Computed values

a-WO<sub>3</sub> with 4.1 OH/nm² (W native oxide model), reaction [C4H9S]* + MoO2Cl2 → Cl* + [C4H9S]MoO2Cl at a full inhibitor layer of butanethiol (bound by BuSH + OH* → C4H9S* + H2O; 4.1 per nm²), surface cell area 1.46 nm², p = 10 Pa by transition-state theory on HSE06-D3(BJ)//r²SCAN+rVV10 (remark: not checked against measurements; one patch of a glass that a learned potential made; the separated products may be too high; with estimated vibrations) -> lg(k<sub>des</sub>/s⁻¹) for gaseous product desorption, T = 400 °C 11.7
methylated a-SiO<sub>2</sub> slab modeling SiOCH, bearing 2.8 Si-CH<sub>3</sub> groups and 1.4 OH groups per nm², reaction O-H* + SiH4 → O-SiH3* + H2, surface cell area 1.45 nm², p = 10 Pa by transition-state theory on ωB97M-V//r²SCAN+rVV10 (remark: not checked against measurements; one patch of a glass that a learned potential made; the slab may have a lower form) -> lg(k<sub>des</sub>/s⁻¹) for gaseous product desorption, T = 250 °C 12.2
Si(100)-2×1:H, with a single H on every dimer atom, reaction Si-H* + BuPO3H2 → Si-O2P(OH)Bu* + H2 (BuPO3H2 = butylphosphonic acid), surface cell area 1.18 nm², p = 10 Pa by transition-state theory on rev-vdW-DF2//r²SCAN+rVV10 (remark: not checked against measurements) -> lg(k<sub>des</sub>/s⁻¹) for gaseous product desorption, T = 250 °C 12.6
amorphous Ta2O5 with 4.7 OH per nm², reaction [C4H9S]* + MoCl5 → Cl* + [C4H9S]MoCl4 at a full inhibitor layer of butanethiol (bound by BuSH + OH* → C4H9S* + H2O; 3.1 per nm²), 1.27 nm² cell, gas at 10 Pa by transition-state theory on optB88-vdW//r²SCAN+rVV10 (remark: not checked against measurements; in the adsorbed product the ligand only bridges to the surface; one patch of a glass that a learned potential made; the separated products may be too high; the slab has a lower form; with estimated vibrations) -> lg(k<sub>des</sub>/s⁻¹) for gaseous product desorption, T = 400 °C 12.5
amorphous Si<sub>3</sub>N<sub>4</sub> with surface densities of 4.3 NH<sub>2</sub> and 4.3 NH per nm², reaction [C2F3O2]* + Mo(CO)6 → [C2F3O2]Mo(CO)5* + CO at a full inhibitor layer of CF3COOH (bound by CF3COOH + NH2* → C2O2F3* + NH3; 3.4 per nm²), less one molecule per cell,, surface cell area 1.16 nm², p = 10 Pa by transition-state theory on r²SCAN+rVV10 (remark: not checked against measurements; its edge-sharing tetrahedra may be unusually reactive; one patch of a glass that a learned potential made; the slab has a lower form; with estimated vibrations) -> lg(k<sub>des</sub>/s⁻¹) for gaseous product desorption, T = 250 °C 13.0, log10 of the reactive sticking coefficient at 250 °C -12.0
amorphous Si<sub>2</sub>N<sub>2</sub>O functionalized with NH<sub>2</sub> at 1.7/nm², OH at 3.4/nm² and NH at 3.4/nm², reaction O-H* + GeH4 → O-GeH3* + H2, surface cell area 1.18 nm², p = 10 Pa by transition-state theory on ωB97M-V//r²SCAN+rVV10 (remark: not checked against measurements; its edge-sharing tetrahedra may be unusually reactive; one patch of a glass that a learned potential made; the slab has a lower form) -> lg(k<sub>des</sub>/s⁻¹) for gaseous product desorption, T = 250 °C 12.2
bare TiN(100), reaction C5H4N* + H2O → pyridine + OH* at a full inhibitor layer of pyridine (bound by pyridine → C5H4N* + ½ H2; 4.5 per nm²), 1.78 nm² cell, gas at 10 Pa by transition-state theory on r²SCAN+rVV10 (remark: this method missed its lab check on layers' densities and losses) -> lg(k<sub>des</sub>/s⁻¹) for gaseous product desorption, T = 250 °C 6.7, log10 of the reactive sticking coefficient at 250 °C 0.0
hydroxylated monoclinic ZrO2(-111), with 4.5 bridging OH per nm², carrying the product of Mo(CO)6 → Mo(CO)5* + CO, reaction Mo(CO)5* + H2 → Mo(CO)5(H2) (which leaves the surface), surface cell area 1.33 nm², p = 10 Pa by transition-state theory on r²SCAN+rVV10 (remark: not checked against measurements) -> lg(k<sub>des</sub>/s⁻¹) for gaseous product desorption, T = 250 °C 12.2, log10 of the reactive sticking coefficient at 250 °C -10.0